DFT results

Crystal & Symmetry & Method & Remark & TO phonon at Γ [cm⁻¹] & observed \\
\hline
cubic CaF₂ & - & RPBE & - & 199 & zone-centre TO phonon = 257 cm⁻¹ (infrared-active mode) \\
1T-ZrSe2 & P-3m1 & HSEsol & the highest polar mode's & 262 & - \\
layered perovskite Sr₂TiO₄ & - & HSE & the highest polar mode's & 545 & - \\
rock salt AgBr & No. 225 & r²SCAN0 & - & 79.0 & zone-centre TO phonon = 79 cm⁻¹ (NaCl type) \\
monoclinic Ga₂S₃ & - & GGA-PBE & the highest polar mode's & 383 & Ga2S3 (γ, F-43m): zone-centre TO phonon = 9.45 THz (298 K, infrared reflectivity) \\
α-KHF₂ & No. 140 & r²SCAN+D4 & the highest polar mode's & 1370 & - \\
zinc blende InP & - & rVV10 & - & 283 & zone-centre TO phonon = 303.7 cm⁻¹ (300 K, undoped semi-insulating, Raman scattering) \\
CsCl-type TlCl & - & GGA-PBEsol & - & 50.2 & zone-centre TO phonon = 63.71 cm⁻¹ \\
B3 AlAs & - & revPBE & - & 341 & zone-centre TO phonon = 364 cm⁻¹ (zincblende) \\
zinc blende ZnTe & - & B3LYP & - & 161 & zone-centre TO phonon = 22.3 meV (300 K) \\
cubic SrTiO₃ & No. 221 & revTPSS & the highest polar mode's & 533 & - \\
wurtzite CdS & P63mc & HSE06+D3 & the highest polar mode's & 247 & zone-centre TO phonon = 228 cm⁻¹ (wurtzite, A1, bulk, Raman spectroscopy) \\
cubic BaF₂ & - & revTPSS & - & 174 & zone-centre TO phonon = 184 cm⁻¹ (fluorite, 298 K) \\
2H-WSe₂ & - & RPBE & it relaxed far from the starting structure; the highest polar mode's & 294 & - \\
anti-ReO3 Cu₃N & - & OFR2 & the highest polar mode's & 664 & - \\
wurtzite BeO & P63mc & HSE & the highest polar mode's & 742 & zone-centre TO phonon = 678 cm⁻¹ (wurtzite, A1, Raman spectroscopy) \\
coloradoite (HgTe) & - & MS2 & - & 107 & zone-centre TO phonon = 14.63 meV (zinc blende, 290 K, neutron scattering) \\
tetragonal Na₃SbS₄ & No. 114 & r²SCAN+D4 & the highest polar mode's & 394 & - \\
rock salt NaCl & - & DFT-LDA & - & 189 & zone-centre TO phonon = 164.6 cm⁻¹ \\
zinc-blende ZnS & F-43m & r²SCAN+D4 & - & 279 & zone-centre TO phonon = 274 cm⁻¹ (zincblende) \\
rock salt LaS & No. 225 & r²SCANh & - & 262 & - \\
spinel ZnCo₂O₄ & - & PBE0 & the highest polar mode's & 689 & - \\
orthorhombic K₃SbS₄ & - & DFT-LDA & the highest polar mode's & 368 & - \\
CsCl-type CsBr & - & optB86b-vdW & - & 75.7 & zone-centre TO phonon = 73 cm⁻¹ (CsCl type, infrared reflectivity oscillator fit) \\